Crystal	Symmetry	Theory	ΔH_f [eV/atom]
Ni2Se4Si	Fd-3m	DFT-PBEsol	-0.26
Ba3SrPb2O6 (barium strontium lead oxide)	P-3m1	DFT-PBEsol	-2.15